When RbTl2GeS3 in C2/m is calculated with r2SCAN with spin–orbit coupling, the valence spin splitting is 0.00 meV, the valence spin splitting coefficient α is 0.00 eV Å, the conduction spin splitting is 0.00 meV and the conduction spin splitting coefficient α is 0.00 eV Å.
We ran r2SCAN with spin–orbit coupling on In2Cd3F8 in C2/m and found that its valence spin splitting is 0.00 meV, its valence spin splitting coefficient α is 0.00 eV Å, its conduction spin splitting is 0.00 meV and its conduction spin splitting coefficient α is 0.00 eV Å.
We ran r2SCAN with spin–orbit coupling on KCaCuH4 in P21/m and found that its valence spin splitting is 0.00 meV, its valence spin splitting coefficient α is 0.00 eV Å, its conduction spin splitting is 0.00 meV and its conduction spin splitting coefficient α is 0.00 eV Å.
When C7H8O2S in P2_1/c is calculated with r2SCAN with spin–orbit coupling, the valence spin splitting is 0.00 meV, the valence spin splitting coefficient α is 0.00 eV Å, the conduction spin splitting is 0.00 meV and the conduction spin splitting coefficient α is 0.00 eV Å.
When VNa5O5 in Pbcm is calculated with r2SCAN with spin–orbit coupling, the valence spin splitting is 0.00 meV, the valence spin splitting coefficient α is 0.00 eV Å, the conduction spin splitting is 0.00 meV and the conduction spin splitting coefficient α is 0.00 eV Å.
We ran r2SCAN with spin–orbit coupling on Mg2Rb3H7 in I4/mmm and found that its valence spin splitting is 0.00 meV, its valence spin splitting coefficient α is 0.00 eV Å, its conduction spin splitting is 0.00 meV and its conduction spin splitting coefficient α is 0.00 eV Å.
We ran r2SCAN with spin–orbit coupling on HgGeI4 in C2/m and found that its valence spin splitting is 0.00 meV, its valence spin splitting coefficient α is 0.00 eV Å, its conduction spin splitting is 0.00 meV and its conduction spin splitting coefficient α is 0.00 eV Å.
When KGaCl3 in P21/c is calculated with r2SCAN with spin–orbit coupling, the valence spin splitting is 0.00 meV, the valence spin splitting coefficient α is 0.00 eV Å, the conduction spin splitting is 0.00 meV and the conduction spin splitting coefficient α is 0.00 eV Å.